Calculated properties

transition-state theory on r2SCAN+rVV10 run on clean (110) facet of W, reaction [C4H9S]* + Si(OH)(OtBu)3 → OH* + [C4H9S]Si(OtBu)3 (Si(OH)(OtBu)3 = tris(tert-butoxy)(hydroxy)silane) at a full inhibitor layer of butanethiol (bound by BuSH → C4H9S* + ½ H2; 6.1 per nm²), at a gas pressure of 10 Pa, in a 1.48 nm² simulation cell (remark: not checked against measurements; a surface atom is drawn up, over an unknown barrier; an inhibitor lifts off the surface, over an unknown barrier; from a constrained structure, not a true saddle; with estimated vibrations) finished: log10 of the frequency factor for reaction of the adsorbed molecule in s⁻¹ at 250 °C = 11.5, log10 of the surface reaction rate constant relative to the adsorbed state, k in s⁻¹, T = 250 °C = -104.6
transition-state theory on r2SCAN+rVV10 run on HfO₂ (amorphous, 6.7 surface F per nm²), reaction MoO2Cl2 → MoO2Cl* + Cl* at a full inhibitor layer of butanethiol (bound by BuSH + F* → C4H9S* + HF; 4.2 per nm²), at a gas pressure of 10 Pa, in a 1.19 nm² simulation cell (remark: not checked against measurements; from a constrained structure, not a true saddle; one patch of a glass that a learned potential made; the slab has a lower form; with estimated vibrations) finished: log10 of the frequency factor for reaction of the adsorbed molecule in s⁻¹ at 400 °C = 13.2, log10 of the surface reaction rate constant relative to the adsorbed state, k in s⁻¹, T = 400 °C = 3.2
transition-state theory on r2SCAN+rVV10 run on clean (111) facet of Cu, reaction [C4H7O2]* + HfCp(NMe2)3 → NMe2* + [C4H7O2]Hf(C5H5)(NMe2)2* (HfCp(NMe2)3 = (cyclopentadienyl)tris(dimethylamido)hafnium) at a full inhibitor layer of butanoic acid (bound by nPrCOOH → C4H7O2* + ½ H2; 6.1 per nm²), less one molecule per cell,, at a gas pressure of 10 Pa, in a 1.48 nm² simulation cell (remark: not checked against measurements; a structure isn't fully relaxed; a surface atom is drawn up, over an unknown barrier; from a constrained structure, not a true saddle; with estimated vibrations) finished: log10 of the frequency factor for reaction of the adsorbed molecule in s⁻¹ at 250 °C = 12.7, log10 of the surface reaction rate constant relative to the adsorbed state, k in s⁻¹, T = 250 °C = -22.3
transition-state theory on r2SCAN+rVV10 run on bare TiN(100), reaction [C6H6N]* + Ru(EtCp)(NC4H4) → EtCp* + [C6H6N]Ru(NC4H4) (Ru(EtCp)(NC4H4) = (ethylcyclopentadienyl)(pyrrolyl)ruthenium) at a full inhibitor layer of aniline (bound by aniline → C6H6N* + ½ H2; 4.5 per nm²), 1.78 nm² cell, gas at 10 Pa (remark: not checked against measurements; from a constrained structure, not a true saddle; its electronic state is in doubt; with estimated vibrations) finished: log10 of the frequency factor for reaction of the adsorbed molecule in s⁻¹ at 250 °C = 13.1, log10 of the surface reaction rate constant relative to the adsorbed state, k in s⁻¹, T = 250 °C = -48.6
transition-state theory on r2SCAN+rVV10 run on Ru(0001) with O adatoms occupying 25% of the hcp hollow sites in a (2×2) array, reaction Ru(EtCp)2 → C14H17Ru* + H* (by C-H scission, with the H going to the surface's O; Ru(EtCp)2 = bis(ethylcyclopentadienyl)ruthenium) at a full inhibitor layer of aniline (bound by aniline → C6H6N* + ½ H2; 4.0 per nm²), at a gas pressure of 10 Pa, in a 1.76 nm² simulation cell (remark: not checked against measurements; the inhibitors move aside, over an unknown barrier; with estimated vibrations) finished: log10 of the frequency factor for reaction of the adsorbed molecule in s⁻¹ at 250 °C = 13.5, log10 of the surface reaction rate constant relative to the adsorbed state, k in s⁻¹, T = 250 °C = -9.2
transition-state theory on r2SCAN+rVV10 run on model SiOCH: methylated a-SiO₂, 2.8 Si-CH₃ nm⁻², 1.4 OH nm⁻², reaction O-[C3H9Si]* + NiCp2 → O-Ni(C5H5)* + [C3H9Si]C5H5 (NiCp2 = bis(cyclopentadienyl)nickel) at a full inhibitor layer of (dimethylamino)trimethylsilane (bound by SiMe3(NMe2) + H* → SiC3H9* + C2H7N; 0.7 per nm²), at a gas pressure of 10 Pa, in a 1.45 nm² simulation cell (remark: not checked against measurements; an unconfirmed saddle; its electronic state is in doubt; one patch of a glass that a learned potential made; the slab may have a lower form; with estimated vibrations) finished: log10 of the frequency factor for reaction of the adsorbed molecule in s⁻¹ at 250 °C = 12.2, log10 of the surface reaction rate constant relative to the adsorbed state, k in s⁻¹, T = 250 °C = -14.2
transition-state theory on r2SCAN+rVV10 run on clean (110) facet of Mo, reaction [C8H18O3P]* + Mo(CO)6 → [C8H18O3P]Mo(CO)5* + CO at a full inhibitor layer of octylphosphonic acid (bound by OctPO3H2 → PC8H18O3* + ½ H2; 5.9 per nm²), less one molecule per cell,, at a gas pressure of 10 Pa, in a 1.54 nm² simulation cell (remark: not checked against measurements; from a constrained structure, not a true saddle; the reference layer relaxed to a lower form; with estimated vibrations) finished: log10 of the frequency factor for reaction of the adsorbed molecule in s⁻¹ at 250 °C = 9.0, log10 of the surface reaction rate constant relative to the adsorbed state, k in s⁻¹, T = 250 °C = -45.1